Computed values

We ran GGA-PBEsol on monoclinic SnGe4SSe4 (space group C2/m, no. 12) (+1.5% (001) biaxial strain, out-of-plane dimension fixed) and found that its mean nearest-neighbour (NN) spacing is 2.741 Å, its shortest Sn–X distance (X in the first shell) is 2.884 Å and its maximum first-shell Sn–neighbour separation r_max is 2.939 Å.

We ran PET-OMat-S (machine-learned potential) on trigonal AuCuSn2 (space group P3m1, no. 156) ([0001] axis strained uniaxially by +1%) and found that its ΔE vs. the undeformed cell is 0.608 meV atom⁻¹ and its axial stress under uniaxial loading (tensile positive) is 0.868 GPa.